Within r²SCAN+rVV10 with HSE06 band edges, antisite Sr on the Zn sublattice (Sr$_{\mathrm{Zn}}$) in ZnSr$_{2}$P$_{2}$ (space group Cmc2$_{1}$) (under the most favorable growth conditions for the defect) is found to have a ΔH$_{f}$ (E$_{F}$ = E$_{VBM}$ + E$_{g}$/2) of 1.31 eV.
Interstitial H (H$_{\mathrm{i}}$) in CdCu$_{2}$GeTe$_{2}$Se$_{2}$ (space group C2) (under the most favorable growth conditions for the defect) was studied in r²SCAN+rVV10 with HSE06 band edges (remark: further charges may be stable), where its ΔH$_{f}$ (E$_{F}$ = E$_{VBM}$ + E$_{g}$/2) equals 1.67 eV.
Within r²SCAN with HSE06 band edges, a Pr atom occupying a La lattice site (Pr$_{\mathrm{La}}$) in Ag$_{2}$La$_{2}$O$_{2}$TeSe (space group P4mm) (1b lattice site, (x, y, z) = (0.5, 0.5, 0.6), growth limit where this defect forms most easily) is found to have a ΔH$_{f}$ (E$_{F}$ = E$_{VBM}$ + E$_{g}$/2) of 0.06 eV.
Within r²SCAN with HSE06 band edges, antisite Se on the Zn sublattice (Se$_{\mathrm{Zn}}$) in ordered ZnSe$_{0.75}$S$_{0.25}$ (space group R3m) (at (0, 0, 0) on Wyckoff site 3a, growth optimized to form this defect) (remark: further charges may be stable) is found to have a ΔH$_{f}$ (E$_{F}$ = E$_{VBM}$ + E$_{g}$/2) of 1.95 eV.
S on Se's site in WMoSe2S2 (space group P-6m2) (in the growth that favours it most) was studied in r²SCAN+rVV10 with HSE06 band edges, where its ΔH$_{f}$ (E$_{F}$ = E$_{VBM}$ + E$_{g}$/2) equals -0.08 eV.
Within r²SCAN with HSE06 band edges, a Zr atom occupying a La lattice site (Zr$_{\mathrm{La}}$) in double perovskite MgLa$_{2}$GeO$_{6}$ (under the most favorable growth conditions for the defect) is found to have a ΔH$_{f}$ (E$_{F}$ = E$_{VBM}$ + E$_{g}$/2) of 1.65 eV.
Antisite As on the P sublattice (As$_{\mathrm{P}}$) in ordered GaAs$_{0.75}$P$_{0.25}$ (space group P-43m) (under the most favorable growth conditions for the defect) was studied in r²SCAN with HSE06 band edges, where its ΔH$_{f}$ (E$_{F}$ = E$_{VBM}$ + E$_{g}$/2) equals -0.03 eV.
A P atom occupying a Si lattice site (P$_{\mathrm{Si}}$) in Ga$_{2}$MgSiAs$_{4}$ (space group I-42m) (under the most favorable growth conditions for the defect) was studied in r²SCAN with HSE06 band edges, where its ΔH$_{f}$ (E$_{F}$ = E$_{VBM}$ + E$_{g}$/2) equals 1.11 eV.
Within r²SCAN+rVV10 with HSE06 band edges, a missing Ag atom in AgCuGa2Te2Se2 (space group C2) (under the most favorable growth conditions for the defect) is found to have a ΔH$_{f}$ (E$_{F}$ = E$_{VBM}$ + E$_{g}$/2) of -0.09 eV.
Within r²SCAN+rVV10 with HSE06 band edges, antisite Sb on the S sublattice (Sb$_{\mathrm{S}}$) in antimony trisulfide (Sb$_{2}$S$_{3}$) (space group C2/m) (Wyckoff 4i, x = 0.13, y = 0, z = 1.07, growth conditions giving the defect its lowest formation energy) (remark: further charges may be stable) is found to have a ΔH$_{f}$ (E$_{F}$ = E$_{VBM}$ + E$_{g}$/2) of 0.85 eV.
Within r²SCAN with HSE06 band edges, Si on Be's site in Cu2BeSiS4 (space group I-42m) (in the growth that favours it most) (remark: further charges may be stable) is found to have a ΔH$_{f}$ (E$_{F}$ = E$_{VBM}$ + E$_{g}$/2) of 2.52 eV.
A Sb atom occupying a Te lattice site (Sb$_{\mathrm{Te}}$) in PdBaTeO$_{6}$ (space group P312) (host decomposition products as atomic reservoirs) was studied in r²SCAN with HSE06 band edges, where its ΔH$_{f}$ (E$_{F}$ = E$_{VBM}$ + E$_{g}$/2) equals 1.43 eV.